Calculations on a (100)-cut slab of Mn5Ge (about 7 Å thick, with Fe for the outermost Mn) with PBEsol (remark: doubtful) yield a DOS within ~0.2 eV of E_F of 0.982 states/eV per atom, a DOS spin polarization near E_F of 7.00 % and a largest local magnetic moment (spin contribution) of 3.317 μB.

Calculations on a Zn5Ni2La(010) slab (Immm, no. 71) (10.8 Å film) with r2SCAN+rVV10 yield a DOS within ~0.2 eV of E_F of 0.495 states/eV per atom.

With PBEsol, we obtain for the (001) surface of Hf2TiN2 (C2/m) (22.5 Å film) a DOS within ~0.2 eV of E_F of 0.517 states/eV per atom.

Calculations on a NbTiCAs(11-20) slab (P-3m1, no. 164) (4.9 Å film) with PBEsol yield a DOS within ~0.2 eV of E_F of 0.552 states/eV per atom.

Calculations on a TaTi4N4(100) slab (I4/m, no. 87) (13.3 Å film) with r2SCAN+D3(BJ)-ATM+SOC yield a DOS within ~0.2 eV of E_F of 0.461 states/eV per atom.

With HSE06, we obtain for Ti6ZnTe2 (P-62m) a DOS within ~0.2 eV of E_F of 0.409 states/eV per atom.

Calculations on Al2HfSc4 (R-3m, no. 166) with PBEsol yield a DOS within ~0.2 eV of E_F of 1.127 states/eV per atom.

With GAM, we obtain for a GaZnAg2Ca4(11-20) slab (R-3m, no. 166) (10.3 Å film) a DOS within ~0.2 eV of E_F of 0.726 states/eV per atom.

Calculations on Sn2AuPdLa (P4/nmm, no. 129) with r2SCAN+SOC yield a DOS within ~0.2 eV of E_F of 0.387 states/eV per atom.

With r2SCAN, we obtain for a (101)-cut slab of AgTiZr (about 10 Å thick, with Li for the outermost Ag) a DOS within ~0.2 eV of E_F of 0.815 states/eV per atom, a DOS spin polarization near E_F of 14.59 % and a largest local magnetic moment (spin contribution) of 1.140 μB.

Calculations on a (001) film of GeO2 (about 10 Å thick, with Se for the outermost O) with HSE06 yield a DOS within ~0.2 eV of E_F of 0.059 states/eV per atom.

Calculations on a Fe5As(010) slab (Cmmm, no. 65) (11.8 Å film) with BEEF-vdW yield a DOS within ~0.2 eV of E_F of 0.966 states/eV per atom, a DOS spin polarization near E_F of -26.54 % and a largest local magnetic moment (spin contribution) of 2.635 μB.

With GAM, we obtain for Co2ScBSi (I4mm, no. 107) a DOS within ~0.2 eV of E_F of 0.413 states/eV per atom.

Calculations on a ZnRuBaP(100) slab (P4/nmm, no. 129) (5.9 Å film) with PBEsol yield a DOS within ~0.2 eV of E_F of 0.645 states/eV per atom.

Calculations on GaCr4 (I4/m, no. 87) with LDA yield a DOS within ~0.2 eV of E_F of 0.720 states/eV per atom.

Calculations on PtLaMg2 (Cmcm, no. 63) with HSE06 yield a DOS within ~0.2 eV of E_F of 0.456 states/eV per atom.

Calculations on a (110)-cut slab of AuPdYMg (about 12 Å thick) with HSE06 yield a DOS within ~0.2 eV of E_F of 0.542 states/eV per atom.

With PBEsol, we obtain for a Ni3Co2Fe3(110) slab (P4mm, no. 99) (5.2 Å film) a DOS within ~0.2 eV of E_F of 1.165 states/eV per atom, a DOS spin polarization near E_F of -65.21 % and a largest local magnetic moment (spin contribution) of 2.996 μB.

With HSE06, we obtain for an AlTi2O5(001) slab (Cmcm, no. 63) (14.5 Å film) a DOS within ~0.2 eV of E_F of 0.393 states/eV per atom.

Calculations on the (311) surface of Mn3Pt (Pm-3m) (6.5 Å film) with r2SCAN yield a DOS within ~0.2 eV of E_F of 0.559 states/eV per atom, a DOS spin polarization near E_F of -35.22 % and a largest local magnetic moment (spin contribution) of 4.373 μB.

Calculations on the (010) surface of SrAu2Sn2 (P21/m) (9.2 Å film) with MS1 yield a DOS within ~0.2 eV of E_F of 0.488 states/eV per atom.

With r2SCAN, we obtain for a Pd4RhTi5(110) slab (P4/mmm, no. 123) (8.0 Å film) a DOS within ~0.2 eV of E_F of 1.350 states/eV per atom.

Calculations on an Al4CuPt(100) slab (C2/m, no. 12) (20.2 Å film) with PBEsol yield a DOS within ~0.2 eV of E_F of 0.381 states/eV per atom.

Calculations on a GaCu2Ti(110) slab (Fm-3m, no. 225) (8.4 Å film) with r2SCAN yield a DOS within ~0.2 eV of E_F of 0.544 states/eV per atom.